Computed values

1. SmCo2Al8 (space group Pbam, orthorhombic): r2SCAN meta-GGA Sm 5d electron count per atom (filled states) 2.5, centroid of the occupied Sm 5d PDOS (E_F = 0) -2.93 eV, Co 3d electron count per atom (filled states) 8.1, centroid of the occupied Co 3d PDOS (E_F = 0) -2.19 eV, Al 3p electron count per atom (filled states) 2.2, centroid of the occupied Al 3p PDOS (E_F = 0) -4.06 eV
2. CsAgRuCl6 (space group C2, monoclinic): r2SCAN+rVV10 atomic volume 31.4 A^3/atom
3. LiCoSe2 (space group P-3m1, trigonal): r2SCAN meta-GGA atomic volume 16.6 A^3/atom
4. Rh2ZnIn (space group P4/mmm): r2SCAN meta-GGA compression modulus 184 GPa
5. Hf3NbFe4 (space group P4/mmm): r2SCAN meta-GGA electric field gradient (EFG) V_zz at niobium nuclei -2.14 ×10²¹ V/m², η of the EFG at Nb 0.05, size of the Nb NMR quadrupolar coupling C_Q 16.5 MHz, max. NQR freq. (Nb) 2.76 MHz
6. Na2H2P2O7 (space group Fddd, orthorhombic): r2SCAN shifted to the HSE06 gap refractive index along the a axis at 589 nm 1.53, index of refraction along b at a wavelength of 589 nm 1.54, index of refraction for c-polarized light (589 nm) 1.56 [experimental value: Na2H2P2O7 (monoclinic): refractive index 1.51 (at 589 nm); Na2H2P2O7 (phase not stated): refractive index 1.51 (at 589 nm, anisotropic crystal)]
7. Mg4VPt5 (space group P4/mmm): r2SCAN meta-GGA nearest-neighbour bond length d(V–Pt) 2.70 angstrom, nearest-neighbour bond length d(Mg–Pt) 2.73 angstrom
8. BaNdCo2O5 (space group P4/mmm, tetragonal): r2SCAN+U maximum atomic-sphere spin moment excluding 4f moments 2.22 Bohr magnetons
9. Sc4Pd2PtAg (space group R-3m, rhombohedral): r2SCAN meta-GGA stiffness matrix element C11 174 GPa, stiffness matrix element C12 91.4 GPa, stiffness matrix element C13 89.3 GPa, stiffness matrix element C33 176 GPa, stiffness matrix element C44 36.7 GPa, stiffness matrix element C14 -2.5 GPa
10. La2PdCuGe4 (space group Amm2, orthorhombic): r2SCAN meta-GGA ε_2^inter(3 eV) 14, ε_2^inter(5 eV) 8.1
11. Cu2GaSe3 (space group Imm2, orthorhombic): r2SCAN meta-GGA ε_2^inter(0.5 eV) 24, ε_2^inter(0.75 eV) 12, ε_2^inter(1 eV) 5.3, ε_2^inter(1.25 eV) 1.7, ε_2^inter(1.5 eV) 0.92, ε_2^inter(2 eV) 0.56
12. Ba3PdP4 (space group Immm): r2SCAN+rVV10 maximum ρλ over the transport axes 385 ×10⁻¹⁶ Ω m²
13. BaCaFeF7 (space group P2/c, monoclinic): HSE06 hybrid DFT magnitude of the largest Fe magnetic moment within atomic spheres 4.05 Bohr magnetons, magnitude of the largest F magnetic moment within atomic spheres 0.12 Bohr magnetons
14. Nb4Rh5Ga (space group Pmmm, orthorhombic): r2SCAN meta-GGA Ga 4p electron count per atom (filled states) 2.2, centroid of the occupied Ga 4p PDOS (E_F = 0) -3.89 eV
15. RbCeAuS3 (space group Cmcm): r2SCAN+rVV10 atomic volume 25.7 A^3/atom
16. Ni2Ga2Ge (space group P-3m1, trigonal): r2SCAN meta-GGA mean atoms-in-molecules (AIM) charge on Ni -0.36 e, mean atoms-in-molecules (AIM) charge on Ga 0.34 e, mean atoms-in-molecules (AIM) charge on Ge 0.04 e
17. LaPTe (space group Pnma, orthorhombic): r2SCAN+rVV10 shifted to the HSE06 gap refractive index along the a axis at 589 nm 3.74, index of refraction along b at a wavelength of 589 nm 3.81, index of refraction for c-polarized light (589 nm) 3.50
18. Pt6Zn8Al (space group R-3, rhombohedral): r2SCAN meta-GGA density of states at the Fermi level with spin-orbit coupling 0.35 per eV per atom, cohesive energy with SOC 3.59 eV per atom
19. Rb2CuMnCl5 (space group Cmc21): r2SCAN+U+rVV10 spontaneous magnetization 0.25 T
20. Cu3TiO4 (space group P2/m): r2SCAN+U electric field gradient (EFG) V_zz at titanium nuclei -3.51 ×10²¹ V/m², η of the EFG at Ti 0.45, size of the Ti NMR quadrupolar coupling C_Q 21.0 MHz, max. NQR freq. (Ti) 4.40 MHz
21. C10H10Br2N6O2Zn (space group P2_1/m, monoclinic): r2SCAN+rVV10 electron density-of-states effective mass 5.5 mₑ, N_c at 300 K 3.2e+20 cm⁻³, energy of the next conduction band above the lowest one 0.00 eV, hole eff. mass 4.6 mₑ, density-of-states mass m_d* for holes 7.3 mₑ, hole effective density of states (Nv) at 300 K 5e+20 cm⁻³
22. La6Zn2Ga (space group Fmmm, orthorhombic): r2SCAN meta-GGA stiffness matrix element C44 30.6 GPa, stiffness matrix element C55 20.0 GPa, stiffness matrix element C66 30.8 GPa
23. Sc4PdAl3 (space group P4/mmm, tetragonal): r2SCAN meta-GGA atomic volume 18.9 A^3/atom
24. La5Sc4In4 (space group I4/m, tetragonal): r2SCAN meta-GGA average QTAIM atomic volume of La 30.3 Å³, average QTAIM atomic volume of Sc 18.2 Å³, average QTAIM atomic volume of In 43.9 Å³
25. Cu4O(SeO3)3 (space group P-1): r2SCAN meta-GGA stiffness matrix element C44 14.9 GPa, stiffness matrix element C55 21.1 GPa, stiffness matrix element C66 17.8 GPa, stiffness matrix element C14 -0.4 GPa, stiffness matrix element C15 0.1 GPa, stiffness matrix element C16 -7.5 GPa
26. NdPdSb (space group P6_3/mmc, hexagonal): r2SCAN meta-GGA Nd 5d electron count per atom (filled states) 2.1, centroid of the occupied Nd 5d PDOS (E_F = 0) -2.90 eV, Pd 4d electron count per atom (filled states) 9.4, centroid of the occupied Pd 4d PDOS (E_F = 0) -3.47 eV, Sb 5s electron count per atom (filled states) 1.5, centroid of the occupied Sb 5s PDOS (E_F = 0) -10.24 eV
27. Y2Zr3Ir2 (space group C2/m): r2SCAN meta-GGA ε_2^inter(3 eV) 13, ε_2^inter(5 eV) 9.3
28. RbAuO2 (space group Cmcm, orthorhombic): r2SCAN + spin-orbit coupling r2SCAN+SOC band gap 1.98 eV
29. UZr2Se6 (space group P-31m, trigonal): r2SCAN+rVV10 shifted to the HSE06 gap long-wavelength limit of the optical refractive index n_∞ 2.90, electronic dielectric constant 8.43, refractive index at 589 nm 3.57, birefringence in the long-wavelength limit 0.620, birefringence value (Δn) at λ = 589 nm 1.379, energy at which direct absorption first reaches 1 per micrometre 1.80 eV
30. LiAcI4 (space group C2/m, monoclinic): r2SCAN+rVV10 conduction-band effective mass along b 0.40 mₑ, electron m* (∥ a) 1.8 mₑ
31. C4H10Cl2FeN2 (space group C2/c, monoclinic): r2SCAN+rVV10 net magnetization 0.21 Bohr magnetons per atom
32. Mn6FeZnN2 (space group P4/mmm): r2SCAN meta-GGA stiffness matrix element C11 256 GPa, stiffness matrix element C12 60.3 GPa, stiffness matrix element C13 60.3 GPa, stiffness matrix element C33 246 GPa, stiffness matrix element C44 78.2 GPa, stiffness matrix element C66 77.9 GPa